Calculated properties

- tetragonal TiRbCs2F6 (I4/m), F-site O (OF) (6-fold site), substituted fraction x = 1/18: SevenNet-0 (machine-learned potential) substitution energy -0.30 eV
- PtIn2 (Fm-3m), Sb substituting for Pt, 1 in 8: MACE-MPA-0 (machine-learned potential) substitution energy 1.45 eV
- MnCo4Pd (P2/m), Au substituting for Pd, 1 in 6: SevenNet-0 (machine-learned potential) substitution energy 0.60 eV
- α-SrCN2 (Pnma), Sr-site Pb (PbSr), substituted fraction x = 1/8: DFT (PBEsol) substitution energy 3.98 eV
- monoclinic Sn2InPd3 (C2/m), In-site Zn (ZnIn), substituted fraction x = 1/6: DFT (PBEsol) substitution energy 0.51 eV
- 2H epsilon-GaSe, Ga-site Hf (HfGa) (site 1 of 2), substituted fraction x = 1/16: TM (remark: doubtful: it includes the strain energy of another functional's geometry) substitution energy 1.16 eV
- BaTiO3 (Amm2), Cr substituting for Ti, 1 in 8: HSE06 hybrid DFT substitution energy 4.55 eV
- anti-CdI2-type Ti2O (P-3m1), Re substituting for Ti, 1 in 18: WC (remark: doubtful: it includes the strain energy of another functional's geometry) substitution energy 2.87 eV
- trigonal Pt2SrSi (P3212), Sr-site La (LaSr), substituted fraction x = 1/9: DFT (PBEsol) substitution energy -0.59 eV
- Ti2CuSn (P4/mmm), Pd substituting for Cu, 1 in 8: r2SCAN meta-GGA substitution energy -0.83 eV
- rhombohedral SnSc2MgO6 (R3), Mg-site Cu (CuMg), substituted fraction x = 1/4: PET-OMat-S (machine-learned potential) substitution energy 5.12 eV
- monoclinic Ge5Te6 (C2/m), Ge-site Sb (SbGe) (site 2 of 3), substituted fraction x = 1/15: HSE06 hybrid DFT (remark: doubtful: it includes the strain energy of another functional's geometry) substitution energy -0.24 eV
- tetragonal AlInMgTe4 (I-4), In-site Ti (TiIn), substituted fraction x = 1/5: SevenNet-l3i5 (machine-learned potential) substitution energy -0.34 eV
- tetragonal AgY4 (I4/m), Ag-site Au (AuAg), substituted fraction x = 1/5: HSE06 hybrid DFT substitution energy -1.15 eV
- monoclinic Ta3Ti3Ge4 (C2), Ge-site As (AsGe) (site 2 of 3), substituted fraction x = 1/12: HSE06 hybrid DFT substitution energy -0.27 eV
- tetragonal In8FeLa2 (P4/mmm), Fe-site Mn (MnFe), substituted fraction x = 1/4: r²SCAN+rVV10 (remark: not the ground state) substitution energy -0.52 eV
- hexagonal Rh6CaGe3Sb (P-6m2), Ge-site In (InGe), substituted fraction x = 1/9: PET-OMat-S (machine-learned potential) substitution energy 1.08 eV
- monoclinic As2Se3 (C2/m), As-site Co (CoAs) (3-fold site), substituted fraction x = 1/12: HSE06 hybrid DFT (remark: doubtful: it includes the strain energy of another functional's geometry) substitution energy 0.20 eV
- In3Ga3Al2P8 (P222), Zn substituting for Al, 1 in 4: rev-vdW-DF2 (remark: doubtful: it includes the strain energy of another functional's geometry) substitution energy 1.39 eV
- D019 InTi3 (P63/mmc), In-site Si (SiIn), substituted fraction x = 1/6: r²SCAN+SOC substitution energy -1.05 eV
- triclinic ZrHf3Sr4O12 (P-1), O-site As (AsO) (site 6 of 6), substituted fraction x = 1/24: MACE-MPA-0 (machine-learned potential) substitution energy 7.95 eV
- cubic In2Ge2O7, O-site P (PO) (2-fold site), substituted fraction x = 1/28: HSE06 hybrid DFT (remark: doubtful: it includes the strain energy of another functional's geometry) substitution energy 6.78 eV
- monoclinic MoCaSiO5 (C2/c), Si-site In (InSi), substituted fraction x = 1/4: DFT (PBEsol) substitution energy 4.39 eV
- orthorhombic VCaO3, Ca-site Na (Na_Ca), substituted fraction x = 1/8: HSE06 hybrid DFT (remark: doubtful: it includes the strain energy of another functional's geometry) substitution energy 2.22 eV